Calculated properties

GW (G0W0@HSE06) predicts that hexagonal YHBrI (space group P6₃mc, hexagonal) (at 3 GPa) has a calculated E_gap of 4.88 eV. DFT (PBEsol) predicts that monoclinic In₂B₂AsP₃ (space group Pm, monoclinic) has a polycrystalline shear modulus in the Voigt-Reuss-Hill approximation of 47.91 GPa, an aggregate Young's modulus Y (VRH) of 122.2 GPa, an isotropic Poisson ratio (VRH) of 0.276, an empirically predicted hardness H_V of 7.235 GPa, a speed of sound (longitudinal, polycrystalline) of 5.660 km s⁻¹ and a transverse acoustic velocity v_T in polycrystalline form of 3.150 km s⁻¹. DFT (PBEsol) gives KRbTiF4Cl2 (space group Cm) a transverse acoustic velocity v_T in polycrystalline form of 1.694 km s⁻¹ and a Debye characteristic temperature from elastic data of 206.3 K. DFT (PBEsol) predicts that orthorhombic RbCsAuBi (space group Ama2, orthorhombic) has a Debye characteristic temperature from elastic data of 84.58 K. DFT (PBEsol) gives CdTlAs3O6 (space group R3) (remark: without LO-TO splitting) a highest-frequency Γ mode without LO–TO splitting of 781 cm-1. rev-vdW-DF2 gives orthorhombic Sr₂AgAuNi₂Si₄ (space group C222, orthorhombic) a density of states N(E) averaged over approximately E_F ± 0.2 eV of 0.555 states/eV per atom. DFT-LDA predicts that tetragonal Cd₄SnS₅ (space group I4/mmm, tetragonal) has a volume per atom of 19.9 Å³/atom. r2SCAN meta-GGA gives monoclinic Al₂Ga₃P₃Se₃ (space group Pm, monoclinic) an E_f of -0.71 eV per atom. DFT (PBEsol) predicts that orthorhombic La₄Pt₄SbAs₃ (space group Imm2, orthorhombic) has a volume per atom of 22.6 Å³/atom. r2SCAN meta-GGA gives monoclinic In₄N₂PAs (space group Pm, monoclinic) (+2.25% shear strain between [010] and [001]) a density of states N(E) averaged over approximately E_F ± 0.2 eV of 0.129 states/eV per atom, a ΔE vs. the undeformed cell of 1.112 meV per atom and a tangential stress of 0.729 GPa. MACE-MPA-0 (machine-learned potential) predicts that triclinic AgPbF₆ (space group P1̄, triclinic) (on the lattice of AgSnF6) has a minimum optical phonon frequency ω_min at the Γ point (imaginary modes negative) of 86.44 cm-1. GW (G0W0@PBEsol) predicts that rhombohedral CaSc₂HfO₆ (space group R3̄, rhombohedral) has a calculated lowest direct band-gap energy E_dir of 6.675 eV.